We ran rev-vdW-DF2 on an adlayer of TiCp on N/Ti-terminated TiN(100) (1.34 nm² cell) (remark: lies above a mixture of thinner and denser layers in rev-vdW-DF2) and found that its work function (1.5 per nm²) is 3.34 eV and its mean Bader charge per adsorbate (1.5 per nm²) is 0.29 e.